{"compound": "monoclinic Cd3Se2S", "space_group": "#9", "system": "native sulfur interstitial", "method": "r2SCAN+rVV10 with HSE06 band edges", "unpaired electrons (charge +1)": 1, "unpaired electrons (charge 0)": 0.00}
{"compound": "Ga2SiSe", "space_group": "I-42d", "system": "B on Si's site", "method": "HSE06", "transition level above valence band (0/-1) [eV]": 0.03, "transition level below conduction band (0/-1) [eV]": 1.72}
{"compound": "GaN", "system": "Ga migration by the vacancy mechanism, wurtzite, charge -3", "method": "r²SCAN", "remark": "not checked against measurements", "migration barrier (one hop, over the second shortest distance, 3.18 Å) [eV]": 2.06}
{"compound": "Hf0.733Ta0.267C", "space_group": "Fm-3m", "system": "random alloy", "method": "r²SCAN", "volume [Å³/atom]": 12.1}
{"compound": "rhombohedral AuMgBa2", "space_group": "#160", "method": "r2SCAN+rVV10", "layer strain when freed [%]": 0.6, "layer spacing in the crystal [Å]": 8.38, "shortest contact between layers [Å]": 4.73}
{"compound": "(010) monoclinic RuYCaSrO6 surface", "space_group": "#7", "system": "terminated by O over O and Ca, from the bulk band edges", "method": "r²SCAN", "electron affinity [eV]": 4.32}
{"compound": "trigonal SnSrTeO6", "space_group": "#149", "system": "antimony on the tellurium site", "method": "r2SCAN with HSE06 band edges", "remark": "further charges may be stable", "transition level above valence band (0/-1) [eV]": 1.76, "transition level below conduction band (0/-1) [eV]": 2.84}
{"compound": "Cd0.057Pb0.943Se", "space_group": "#225", "system": "random solid solution", "method": "r2SCAN+rVV10", "mean nearest neighbour distances (Pb–Se) [Å]": 3.07, "mean nearest neighbour distances (Cd–Se) [Å]": 2.91}
{"compound": "orthorhombic silicon phosphide", "space_group": "#36", "system": "arsenic on the phosphorus site, 4a (0, 0.0, 0.64), allowed μ_i giving the lowest defect ΔH_f", "method": "r2SCAN+rVV10 with HSE06 band edges", "formation energy with Fermi level in mid gap [eV]": -0.01}
{"compound": "Ta2GaC", "space_group": "R3m", "system": "(01-12) surface, ending in Ga over Ta and, on the other side, ending in Ta over C, Ta and Ga", "method": "r²SCAN", "mean surface energy [J/m²]": 2.16, "mean tensile surface stress averaged over directions [N/m]": 1.3}
{"compound": "cubic tin(IV) sulfide", "space_group": "#227", "system": "aluminum on the tin site", "method": "r2SCAN with HSE06 band edges", "zero phonon line (electron capture at charge 0) [eV]": 1.36, "relaxation energy (electron capture at charge 0) [eV]": 0.69, "mean phonon energy (electron capture at charge 0) [meV]": 30, "lower bound on the Huang Rhys factor (electron capture at charge 0)": 23.1, "classical barrier to nonradiative capture (electron capture at charge 0) [eV]": 0.16, "emission peak if radiative (electron capture at charge 0) [eV]": 0.67}
{"compound": "(010) triclinic bismuth niobate surface", "space_group": "#2", "system": "terminated by 2 O over Bi", "method": "r²SCAN", "surface energy [J/m2]": 0.65}
{"compound": "Bi2TeO6", "space_group": "P21/c", "system": "Cl on O's site, site 4e at 0.26 0.78 0.1, in equilibrium with the phases into which the crystal would decompose", "method": "r2SCAN with HSE06 band edges", "formation energy with Fermi level in mid gap [eV]": 2.37}
{"compound": "(0001) hexagonal Ir5La surface", "space_group": "#191", "system": "terminated by LaIr2 over 3 Ir and, on the other side, terminated by 3 Ir over LaIr2", "method": "r²SCAN", "mean surface energy [J/m²]": 2.49, "mean tensile surface stress averaged over directions [N/m]": 2.7}
{"compound": "Cu5Sn2Te7", "space_group": "C2", "system": "(100) surface, ending in Te over Cu", "method": "r2SCAN+rVV10", "surface energy [J/m2]": 0.61}
{"compound": "(010) monoclinic NbRhCa2O6 surface", "space_group": "#14", "system": "terminated by half a plane of O over half a plane of O, Ca, O, RhNb, O, Ca, 2 O, 2 O and Ca", "method": "r²SCAN", "surface energy [J/m2]": 1.80}